DFT results

Within HSE06, the (010) facet of InGa2PSb2 [Cm] (6.4 Å film) is found to have a calculated lowest direct band-gap energy E_dir of 1.207 eV.